First-principles data

We ran PBEsol on the band of the in-plane vibration of H bonded to three Ir (the higher in wavenumber of 2 such; one mode per cell) at the reacting site before the step OMe* + H* → MeOH (earlier: MeOH dissociates at a bond to H) on bare Ir(111) (1.0 nm² cell) (remark: such values missed their lab check in r2SCAN+rVV10) and found that its ω_harm is 732 cm^-1.
When the reaction Rh(CH2CHCHCH2)(Cp)* → Rh(CH2CHCHCH)(Cp)* + H* on Rh(111) precovered with 12.7 H per nm² (1.57 nm² surface supercell) is calculated with r2SCAN+rVV10//rev-vdW-DF2 (remark: the same calculation in rev-vdW-DF2 missed its lab check on clean surfaces' barriers; the slab's lower magnetic state isn't used), the apparent activation barrier, referenced to the gas-phase reactant is -1.21 eV.
When interstitial O atom in the vicinity of the a-HfO2/a-InGaZnO4 interface (depth of 4.5 Å in amorphous InGaZnO4 from interface 2, 2 O neighbor(s) in charge state +2, 1 In and 2 Zn neighbor(s) in charge state -2) is calculated with r2SCAN (remark: one site in one model; not converged with the cell's size; its depth differs with its charge; the same calculation in HSE06 missed its lab check), the U_eff (q = 0) is 0.27 eV.
We ran PBEsol on Cl diffusion along the Σ11 (113)[1-10] symmetric tilt grain boundary in fcc Cu (remark: the same calculation in r2SCAN missed its lab check) and found that its segregation energy relative to the most stable site in bulk Cu (negative = favourable) is -0.46 eV.
When Pb replacing Al (PbAl) in Al4Sb3As [P-43m] (alloy with ordered site occupancies) is calculated with r2SCAN+rVV10 with HSE06 band edges (remark: a charge may not be stable; this method missed its lab check), the lowest stable charge state is -1 e.
When B on Al's site next to Zr on Al's site in wurtzite AlN [P63mc] (charge 0, spin 1/2, about C1 symmetry, nucleus: Al with 4 N at 1.89 to 1.91 Å, 5.31 Å from the atom with the most spin) is calculated with DD-PBE0 on HSE06 geometries (remark: the isotropic part lacks core polarization), the ²⁷Al Fermi contact coupling A_iso is 13.1 MHz and the ²⁷Al dipolar hyperfine coupling b (A∥ = a_iso + 2b) is 0.76 MHz.
We ran r2SCAN on an In atom (bonded to 5 O; 3.09 Å from the defect) at an O vacancy with one H 2.8 Å away (charge -1; as H on metal; the missing O was bonded to 4 In; the metals nearest to the vacant site are In at 1.8 Å, In at 2.1 Å, In at 2.1 Å, In at 2.6 Å and In at 3.7 Å) in amorphous In2O3 (remark: not checked against measurements; a learned potential made the glass; it may ionize in a larger cell; metals trap two of the electrons, and in HSE06 such forms are almost never as stable as charge +1; without the cell's charged background, about 0.2 eV higher per unit of positive charge; with the core hole its sign may differ) and found that its initial-state In 1s core-level shift (CLS) from the mean In binding energy in the defect-free film is 0.32 eV and its In 1s binding energy shift in the initial-state approximation, relative to the same atom without the defect is 0.08 eV.
We ran r2SCAN on an O atom (bonded to 1 In and 3 Zn; 2.94 Å from the defect) at an O vacancy (charge +2; the missing O was bonded to 1 In and 2 Zn; nearest metals Zn at 2.2 Å, In at 2.2 Å, Zn at 2.2 Å, Zn at 2.5 Å and Zn at 2.8 Å) in amorphous In-Zn oxide (In:Zn = 1:3) (remark: not checked against measurements; a learned potential made the glass; without the cell's charged background, about 0.2 eV higher per unit of positive charge; with the core hole its sign may differ) and found that its initial-state O 1s core-level shift (CLS) from the mean O binding energy in the defect-free film is 0.45 eV and its O 1s binding energy shift in the initial-state approximation, relative to the same atom without the defect is 0.40 eV.
We ran r2SCAN-D4/SMD//B3LYP-D4 on HF2⁻-mediated Si–N bond breaking in the Si(NH2)2(OH)-NHSiH3 cluster model of silicon nitride in water (6 additional explicit water molecules, 1 M etchant, associative mechanism) (remark: this method missed its lab check) and found that its Gibbs free energy change from the separated reactants to the product complex at 25 °C is -65.1 kJ mol⁻¹.
When a free-standing (011) film of 8 cation layers cut from polar orthorhombic (Pca21) HfO2 (polar axis c, 1×2 cell, with 1 × (OH⁻ added on the positive face and H⁺ added on the negative face) per 74 Å² cell) is calculated with r2SCAN+rVV10 (remark: not checked against measurements; sensitive to the arrangement of H; the k-mesh can miss a band edge), the electron affinity (EA) based on the bulk conduction band edge, on the face with positive polarisation charge is 1.64 eV.
When an O vacancy near the interface of HfO2/SiO2 on Si(001) (model 2) (0.3 Å into the amorphous HfO2 from interface 3, the second interface of SiO2 with HfO2, at a site bonded to 3 Hf) is calculated with TASK (remark: one site in one model; a metastable level in HSE06; the same calculation in HSE06 missed its lab check), the thermodynamic transition level ε(+1/0) relative to the Si valence band maximum is 0.55 eV.
When a near-interface interstitial H atom in the Si3N4-on-GaN(1-100) stack (depth of 0.8 Å in amorphous Si3N4 from interface 2, 1 N neighbor(s) in charge state +1, 1 Ga and 1 Si neighbor(s) in charge state -1) is calculated with HSE06 (remark: one site in one model), the total spin moment in charge state -1 is 0.00 Bohr magnetons, the nearest-neighbour distance of the H atom (H–Ga), q = -1 is 1.611 Å and the IAO charge of the H atom, charge state -1 is -0.21 e.
We ran optB88-vdW//rev-vdW-DF2 on the reaction of adsorbed 1-dimethylamino-2-propoxide with CH3CH2OH* to form adsorbed 1-dimethylamino-2-propanol and CH3CH2O* on Ni(111) (Hdmap: 1-dimethylamino-2-propanol, dmap: 1-dimethylamino-2-propoxide) (remark: the same calculation in rev-vdW-DF2 missed its lab check; the saddle has no imaginary mode on a rigid slab) and found that its energy barrier measured from the isolated adsorbed reactants is 0.39 eV.
We ran r2SCAN on r2SCAN+rVV10 geometries on a surface Cl atom (bonded to Si of the adsorbate; 1.7 Å above the adsorbate-free surface's top heavy atom) beside reacted SiH2 (turned into ClH2Si (with Cl from the slab, on Si)) on Cl–Si(100)(2×1) with one Si–Cl bond per dimer atom (at a coverage of 0.85/nm²) (remark: other products may be lower) and found that its Bader charge on Cl in the ground state is -0.75 e and its Bader charge on core-ionised Cl, counting the hole's positive charge is 0.02 e.
When Ga on As's site near the interface of Al2O3 on cation-terminated In0.5Ga0.5As(001) (2.6 Å into the In0.5Ga0.5As from interface 1, the upper cation-terminated (001) face of In0.5Ga0.5As against Al2O3, at a site bonded to 2 Ga + 2 In, Fermi level at the VBM of In0.5Ga0.5As, against α-Ga and grey As) is calculated with r2SCAN (remark: one site in one model; includes a wider rearrangement of the stack; not checked against measurements), the E^f (q = -1) is 2.13 eV.
We ran r2SCAN+rVV10 on the band of the Si-O stretch of OH bonded to Si (mixed with the bend of OH bonded to Si; motion of the slab's own bonds; 5 modes per cell) at the reacting site before the step O-H* + Si(nPr)Cl3 → O-SiCl3* + C3H8 on α-cristobalite SiO2(101) with 4.9 single silanols per nm² (1.6 nm² cell) (remark: not checked against measurements) and found that its surface-normal component of the infrared intensity per cell is 370 km/mol.
When a Pt-vacancy complex (VTi–PtTi) in α-Ti [P63/mmc] (most stable configuration on the diffusion path) is calculated with PBEsol (remark: a rival form or path lies close; this method missed its lab check), the relaxation volume is -11.4 Å³.
We ran binary-encounter-Bethe (BEB) theory on G0W0 levels//ωB97X-D3(BJ) on gaseous YH (name: yttrium monohydride) (remark: not checked against measurements) and found that its maximum total ionisation cross section by electron impact is 7.80 Å² and its energy of the electron-impact ionisation cross-section maximum is 40 eV.
We ran r2SCAN on an O atom (bonded to 3 In and 1 Ga; 3.08 Å from the defect) at an O vacancy (charge 0; the missing O was bonded to 3 In and 1 Ga; nearest metals Ga at 1.6 Å, In at 2.0 Å, In at 2.6 Å, In at 2.6 Å and In at 3.6 Å) in amorphous 3:2:1 indium-gallium-zinc oxide (remark: not checked against measurements; a learned potential made the glass; with the core hole its sign may differ) and found that its initial-state O 1s core-level shift (CLS) from the mean O binding energy in the defect-free film is -0.12 eV and its O 1s binding energy shift in the initial-state approximation, relative to the same atom without the defect is -0.01 eV.
When a shorted FeCAP made of (001)-oriented Pca21 HfO2 and (111)-oriented, titanium-terminated TiN electrodes (8 cation planes thick, rock-salt TiN strained to fit the film, abrupt single-domain model, polarization counted from cubic fluorite, with 1/2 O removed and 1/2 N added for each outermost cation at its top interface, polarized toward the top interface, at the interface that the polarization points toward) is calculated with r2SCAN+rVV10 (remark: not checked against measurements; the film reconstructed here), the largest outward offset of the film's O from its terminal cation layer is 1.47 Å.
We ran PBE0-D3(BJ)/SMD//B3LYP-D4 on Ge–Si bond cleavage in GeH2(SiH3)-SiH3 (a cluster model of SiGe) by OH⁻ in aqueous solution (1 M etchant, +6 explicit H2O, direct reaction, no adduct formed) (remark: this method missed its lab check; the change with temperature is unreliable; ωB97M-V's barriers for Ge and SiGe are far above those from measured etch rates) and found that its log10 k (Eyring, per bond, k in s⁻¹, 80 °C, 1 M etchant) is -6.3.
When the Ga–N complex (Ga_i–N_O) in β-Ga2O3 (lowest-energy configuration for each charge state) is calculated with r2SCAN (remark: not checked against measurements), the relaxation volume of the defect with charge +2, electron chemical potential at the VBM is 16.6 Å³, the relaxation volume in charge state +2 with the Fermi level at the conduction band minimum is 31.1 Å³, the rate of change of the formation energy with equibiaxial tensile strain in (001), charge +2, Fermi level at the top of the valence band is -219 meV/% and the formation energy strain slope, uniaxial tension ∥ [100], q = +2, EF − E_VBM = 0 is -109 meV/%.
When Pb on Bi's site in BiSbTe3 [P2/m] (an ordered alloy) is calculated with r2SCAN+rVV10 with HSE06 band edges (remark: this method missed its lab check), the highest stable defect charge state is 0.00 e and the lowest stable charge state is -1 e.
When Au replacing B (AuB) in zinc blende BN is calculated with r2SCAN, the Bader charge on Au for defect charge state q = +2 is 0.99 e, the Bader charge on Au for defect charge state q = +1 is 0.89 e, the Bader charge on Au for defect charge state q = 0 is 0.76 e, the Bader charge on Au for defect charge state q = -1 is 0.57 e and the Bader charge on Au for defect charge state q = -2 is 0.35 e.